Calculated properties

formula; case; method; remark; quadrupole coupling C_Q of ⁷¹Ga [MHz]; field-gradient asymmetry η
amorphous Ga2O3; "Ga atom (neighbours O at 1.82, 1.97, 2.06 and 2.09 Å; H at 1.57 Å; nearest metal Ga at 3.12 Å; 1.57 Å from the defect) at an O vacancy holding one H (charge -1; as H on metal; the missing O was bonded to 3 Ga; nearest metals Ga at 1.4 Å, Ga at 1.7 Å, Ga at 2.1 Å, Ga at 3.1 Å and Ga at 3.5 Å)"; HSE06 on r2SCAN geometries; "such values missed their lab check; a learned potential made the glass; metals trap two of the electrons"; -48.8; 0.20